orthorhombic Ti2Pd3(001) surface in Cmcm, No. 63, thickness t = 9.3 Å
functional: r2SCAN
theoretical VBM–CBM gap: 0.0 eV

K3Au3Sb2 in R-3m
functional: PBE
theoretical VBM–CBM gap: 1.1 eV

monoclinic In3GaAlSb5 in Pm, No. 6
functional: r2SCAN+D3(BJ)
theoretical VBM–CBM gap: 0.3 eV

trigonal InAl2N3(11-20) surface in P3m1, No. 156, thickness t = 8.1 Å
functional: HSE06@PBE
theoretical VBM–CBM gap: 2.1 eV

orthorhombic Cd8SSeTe6 in Pmm2, No. 25
functional: HSEsol
theoretical VBM–CBM gap: 1.2 eV

FeNiB2 in Pmn21, (010) surface, 5.1 Å film
functional: LDA
theoretical VBM–CBM gap: 0.0 eV

rhombohedral MgScGaO4 in R3m, No. 160
functional: PBEsol
theoretical VBM–CBM gap: 3.2 eV

LuTaO4 in Pc
functional: HSE06
theoretical VBM–CBM gap: 5.3 eV